K2GaBC2 (C2/m) by r²SCAN → average bond length from B to its 3 closest atoms 1.690 angstrom, average bond length from Ga to its 3 closest atoms 1.969 angstrom